Within optB88-vdW, chalcopyrite ZnSnAs2 (I-42d) is found to have a lattice constant a of 5.923 Å and a lattice constant c of 11.904 Å. In experiments on it, a = 5.851, c = 11.704 Å (chalcopyrite, 298 K).